{"compound": "Rh4CuNi3Al4", "space_group": "Amm2, no. 38", "method": "r²SCAN", "electronic density of states near the Fermi level (within about 0.4 eV) [states/eV per atom]": 0.609, "formation energy referenced to the Fmmm phases of RhCuAl and RhNiAl [meV atom⁻¹]": 10.43}
{"compound": "Ti4Co7Ge6", "space_group": "Im-3m", "system": "W substituting for Ti, 1 in 8", "method": "N12", "electronic density of states near the Fermi level (within about 0.4 eV) [states/eV per atom]": 0.942, "spin polarization near EF [%]": 2.11, "total spin moment ms of the cell [Bohr magnetons]": 1.835, "maximum local spin moment [Bohr magnetons]": 0.288}